1. BeZn<sub>3</sub>S<sub>3</sub>Se (P3m1), neutral Zn vacancy (VZn) (site 2 of 3), 32 atoms/cell: GGA-PBEsol average displacement of first-nearest-neighbor atoms away from the defect site -0.102 Å, displacement d<sub>max</sub> of the most displaced host atom 0.127 Å
2. calcite-type gallium borate, neutral B vacancy (VB), 40 atoms/cell: r²SCAN average displacement of first-nearest-neighbor atoms away from the defect site 0.038 Å, displacement d<sub>max</sub> of the most displaced host atom 0.041 Å
3. Sn<sub>4</sub>GeSeTe<sub>4</sub> (Cm), neutral Sn vacancy (VSn) (site 3 of 4), 30 atoms/cell: GGA-PBEsol average displacement of first-nearest-neighbor atoms away from the defect site -0.015 Å, displacement d<sub>max</sub> of the most displaced host atom 0.158 Å
4. tin nitride (P31c), neutral Sn vacancy (VSn) (site 2 of 2), 28 atoms/cell: GGA-PBEsol average displacement of first-nearest-neighbor atoms away from the defect site 0.189 Å, displacement d<sub>max</sub> of the most displaced host atom 0.603 Å
5. Ga3Al2As5 (P1), neutral As vacancy (site 1 of 5), 30-atom cell: GGA-PBEsol average displacement of first-nearest-neighbor atoms away from the defect site -0.295 Å, displacement d<sub>max</sub> of the most displaced host atom 0.400 Å
6. β-molybdenum disilicide, neutral Mo vacancy (VMo), 27 atoms/cell: r²SCAN average displacement of first-nearest-neighbor atoms away from the defect site -0.051 Å, displacement d<sub>max</sub> of the most displaced host atom 0.113 Å
7. MgPbO2 (P4mm), neutral O vacancy, 32-atom cell: PBE+D3(BJ) average displacement of first-nearest-neighbor atoms away from the defect site 0.178 Å, displacement d<sub>max</sub> of the most displaced host atom 0.178 Å
8. Cu2Al3 (P-3m1), neutral Cu vacancy, 30-atom cell: GGA-PBE average displacement of first-nearest-neighbor atoms away from the defect site -0.066 Å, displacement d<sub>max</sub> of the most displaced host atom 0.157 Å
9. MoSSe (Pnma), neutral S vacancy, 24-atom cell: r2SCAN+D3(BJ) average displacement of first-nearest-neighbor atoms away from the defect site -0.024 Å, displacement d<sub>max</sub> of the most displaced host atom 0.053 Å
10. In<sub>4</sub>Al<sub>3</sub>GaSe<sub>12</sub> (R3), neutral Ga on the In site (GaIn) (site 2 of 4), 40 atoms/cell: GGA-PBE average displacement of first-nearest-neighbor atoms away from the defect site -0.101 Å, displacement d<sub>max</sub> of the most displaced host atom 0.128 Å
11. Ta<sub>3</sub>CN<sub>2</sub> (Pmm2), neutral C on the N site (CN) (site 3 of 3), 24 atoms/cell: r²SCAN average displacement of first-nearest-neighbor atoms away from the defect site -0.001 Å, displacement d<sub>max</sub> of the most displaced host atom 0.028 Å
12. SnGeO4 (I41md), neutral O vacancy (next to 1 Ge and 2 Sn), 36-atom cell: GGA-PBE average displacement of first-nearest-neighbor atoms away from the defect site -0.145 Å, displacement d<sub>max</sub> of the most displaced host atom 0.577 Å